According to r2SCAN+rVV10, an In atom (in C2H6In; bonded to 2 C, and to 2 O of the surface) of the adsorbed product of the step O-H* + InMe3 → O-InMe2* + CH4 on α-quartz SiO2(10-10) carrying 7.6 nm⁻² of vicinal silanols (coverage 0.76 per nm²) (remark: the product may have lower forms) has a bond length In-C of 2.14 Å, a shortest bond length In-O (to the surface) of 2.14 Å, a longest bond length In-O (to the surface) of 2.37 Å and a height above the adsorbate-free surface's top heavy atom of 1.4 Å.